[CCSD(T)//PBE0-D3(BJ)] the gas-phase reaction InH(NMe2)2 → InH(NMe2) + NMe2 (remark: not checked against measurements): reaction enthalpy for bond cleavage at 298 K = 250.8 kJ mol⁻¹
[ωB97M-V//PBE0-D3(BJ)] gas-phase reaction Mo(O)H4 → Mo(O)H3 + H (remark: not checked against measurements; a structure keeps a stray imaginary mode): reaction enthalpy for bond cleavage at 298 K = 256.6 kJ mol⁻¹, Δ_rG (298 K, 1 bar) = 218 kJ mol⁻¹, Δ_rG (500 K, 1 bar) = 191 kJ mol⁻¹, Δ_rG (700 K, 1 bar) = 163 kJ mol⁻¹
[PBE0-D3(BJ)] the gas-phase reaction CuCl2 → CuCl + Cl: reaction enthalpy for bond cleavage at 298 K = 267.6 kJ mol⁻¹, reaction entropy change at 298 K, 1 bar = 121 J/(mol K)
[ωB97M(2)//PBE0-D3(BJ)] the gas-phase reaction La(NHMe)3 → La(NHMe)2 + NHMe (remark: not checked against measurements): reaction enthalpy for bond cleavage at 298 K = 352.2 kJ mol⁻¹
[ωB97M(2)//PBE0-D3(BJ)] gas-phase reaction InMe2(OSiH3) → InMe(OSiH3) + Me (remark: not checked against measurements): reaction enthalpy for bond cleavage at 298 K = 265.4 kJ mol⁻¹
[CCSD(T)//PBE0-D3(BJ)] gas-phase reaction Zr(NMe2)3(Me-amd) → Zr(NMe2)3 + Me-amd, Me-amd: N,N'-dimethylacetamidinato (remark: not checked against measurements; the program warned about an electronic state): reaction enthalpy for bond cleavage at 298 K = 468.0 kJ mol⁻¹
[r2SCAN-D4//PBE0-D3(BJ)] the gas-phase reaction ZrCl3(NMe2) → ZrCl2(NMe2) + Cl (remark: not checked against measurements): reaction enthalpy for bond cleavage at 298 K = 488.8 kJ mol⁻¹
[ωB97M-V//PBE0-D3(BJ)] gas-phase reaction SiMe3F → SiMe3 + F: reaction enthalpy for bond cleavage at 298 K = 671.9 kJ mol⁻¹, Δ_rG (298 K, 1 bar) = 629 kJ mol⁻¹, Δ_rG (500 K, 1 bar) = 600 kJ mol⁻¹, Δ_rG (700 K, 1 bar) = 570 kJ mol⁻¹
[CCSD(T)//PBE0-D3(BJ)] gas-phase reaction CrO2F2 → CrO2F + F (remark: the program warned about an electronic state; a large T1 diagnostic): reaction enthalpy for bond cleavage at 298 K = 415.7 kJ mol⁻¹
[ωB97M(2)//PBE0-D3(BJ)] gas-phase reaction SiF4 → SiF3 + F: reaction enthalpy for bond cleavage at 298 K = 675.5 kJ mol⁻¹
[PBE0-D3(BJ)] gas-phase reaction Ga(OAc) → Ga + OAc (remark: not checked against measurements): reaction enthalpy for bond cleavage at 298 K = 437.1 kJ mol⁻¹, reaction entropy change at 298 K, 1 bar = 124 J/(mol K)
[CCSD(T)//PBE0-D3(BJ)] the gas-phase reaction ZnCl(NEt2) → ZnCl + NEt2 (remark: not checked against measurements): reaction enthalpy for bond cleavage at 298 K = 314.7 kJ mol⁻¹
[ωB97M(2)//PBE0-D3(BJ)] gas-phase reaction NbF5(PH3) → NbF5 + PH3 (remark: not checked against measurements): reaction enthalpy for bond cleavage at 298 K = 50.8 kJ mol⁻¹
[PBE0-D3(BJ)] gas-phase reaction Ga(NMe2)(OH)2 → Ga(NMe2)(OH) + OH (remark: not checked against measurements): reaction enthalpy for bond cleavage at 298 K = 413.8 kJ mol⁻¹, reaction entropy change at 298 K, 1 bar = 157 J/(mol K)
[ωB97M-V//PBE0-D3(BJ)] gas-phase reaction SiFCl3 → SiFCl2 + Cl: reaction enthalpy for bond cleavage at 298 K = 475.1 kJ mol⁻¹, Δ_rG (298 K, 1 bar) = 430 kJ mol⁻¹, Δ_rG (500 K, 1 bar) = 399 kJ mol⁻¹, Δ_rG (700 K, 1 bar) = 369 kJ mol⁻¹
[r2SCAN-D4//PBE0-D3(BJ)] gas-phase reaction SnCl4(SMe2) → SnCl4 + Me2S (remark: not checked against measurements): reaction enthalpy for bond cleavage at 298 K = 53.2 kJ mol⁻¹
[PBE0-D3(BJ)] the gas-phase reaction MoO2Cl2(CO) → MoO2Cl2 + CO (remark: this method missed its lab check; a ligand is only loosely held): reaction enthalpy for bond cleavage at 298 K = 7.3 kJ mol⁻¹, reaction entropy change at 298 K, 1 bar = 113 J/(mol K)
[PBE0-D3(BJ)] gas-phase reaction B(CF3)3 → B(CF3)2 + CF3 (remark: not checked against measurements): reaction enthalpy for bond cleavage at 298 K = 399.2 kJ mol⁻¹, reaction entropy change at 298 K, 1 bar = 196 J/(mol K)
[ωB97M(2)//PBE0-D3(BJ)] gas-phase reaction TaH3 → TaH2 + H (remark: not checked against measurements; spin-orbit coupling is treated only roughly): reaction enthalpy for bond cleavage at 298 K = 312.7 kJ mol⁻¹
[r2SCAN-D4//PBE0-D3(BJ)] gas-phase reaction GaCl2(O2CH) → GaCl2 + O2CH (remark: not checked against measurements): reaction enthalpy for bond cleavage at 298 K = 399.9 kJ mol⁻¹
[CCSD(T)//PBE0-D3(BJ)] gas-phase reaction InCl2(SH) → InCl2 + SH (remark: not checked against measurements): reaction enthalpy for bond cleavage at 298 K = 290.7 kJ mol⁻¹
[ωB97M(2)//PBE0-D3(BJ)] gas-phase reaction InHI2 → InHI + I (remark: not checked against measurements): reaction enthalpy for bond cleavage at 298 K = 276.8 kJ mol⁻¹
[ωB97M(2)//PBE0-D3(BJ)] gas-phase reaction BCl3(NHMe2) → BCl3 + HNMe2 (remark: this method missed its lab check): reaction enthalpy for bond cleavage at 298 K = 138.2 kJ mol⁻¹
[CCSD(T)//PBE0-D3(BJ)] the gas-phase reaction Si(CH2Ph)Cl3 → SiCl3 + CH2Ph: reaction enthalpy for bond cleavage at 298 K = 339.8 kJ mol⁻¹
[CCSD(T)//PBE0-D3(BJ)] the gas-phase reaction MgCl(SMe) → MgCl + SMe (remark: not checked against measurements): reaction enthalpy for bond cleavage at 298 K = 306.4 kJ mol⁻¹
[PBE0-D3(BJ)] the gas-phase reaction Al(tBu)3 → Al(tBu)2 + tBu (remark: not checked against measurements): reaction enthalpy for bond cleavage at 298 K = 254.9 kJ mol⁻¹, reaction entropy change at 298 K, 1 bar = 218 J/(mol K)
[ωB97M-V//PBE0-D3(BJ)] gas-phase reaction Si(NMe2)3(NSi2H6) → Si(NMe2)3 + NSi2H6, NSi2H6: disilylamido (remark: not checked against measurements): reaction enthalpy for bond cleavage at 298 K = 512.6 kJ mol⁻¹, Δ_rG (298 K, 1 bar) = 444 kJ mol⁻¹, Δ_rG (500 K, 1 bar) = 399 kJ mol⁻¹, Δ_rG (700 K, 1 bar) = 355 kJ mol⁻¹
[r2SCAN-D4//PBE0-D3(BJ)] gas-phase reaction ReCp(CO)2(OH2) → ReCp(CO)2 + H2O (remark: not checked against measurements): reaction enthalpy for bond cleavage at 298 K = 100.5 kJ mol⁻¹
[CCSD(T)//PBE0-D3(BJ)] gas-phase reaction ZrCl2(OH)2 → ZrCl(OH)2 + Cl (remark: not checked against measurements): reaction enthalpy for bond cleavage at 298 K = 483.5 kJ mol⁻¹
[ωB97M-V//PBE0-D3(BJ)] gas-phase reaction GeH3(NEt2) → GeH2(NEt2) + H: reaction enthalpy for bond cleavage at 298 K = 328.7 kJ mol⁻¹, Δ_rG (298 K, 1 bar) = 294 kJ mol⁻¹, Δ_rG (500 K, 1 bar) = 269 kJ mol⁻¹, Δ_rG (700 K, 1 bar) = 244 kJ mol⁻¹
[ωB97M-V//PBE0-D3(BJ)] gas-phase reaction CuCp(OH2) → CuCp + H2O (remark: this method missed its lab check): reaction enthalpy for bond cleavage at 298 K = 77.7 kJ mol⁻¹, Δ_rG (298 K, 1 bar) = 45 kJ mol⁻¹, Δ_rG (500 K, 1 bar) = 20 kJ mol⁻¹, Δ_rG (700 K, 1 bar) = -5 kJ mol⁻¹
[ωB97M-V//PBE0-D3(BJ)] gas-phase reaction Bi(SMe)3 → Bi(SMe)2 + SMe (remark: not checked against measurements): reaction enthalpy for bond cleavage at 298 K = 206.3 kJ mol⁻¹, Δ_rG (298 K, 1 bar) = 156 kJ mol⁻¹, Δ_rG (500 K, 1 bar) = 120 kJ mol⁻¹, Δ_rG (700 K, 1 bar) = 84 kJ mol⁻¹